First-principles data

With r²SCAN+D3(BJ), we obtain for monoclinic Ti3S2O4 (#12) a ρ of 3.300 g/cm3, an average nearest-neighbor distance ⟨dNN⟩ of 2.059 angstrom, a length of lattice vector a of 5.404 angstrom, a cell length b of 9.286 angstrom, a unit cell dimension c of 5.547 angstrom and a cell angle beta (conventional cell) of 100.8 degrees.

Calculations on trigonal HfW2Si2C5 (#156) with r²SCAN+SOC yield an average volume per atom of 12.4 Å³/atom.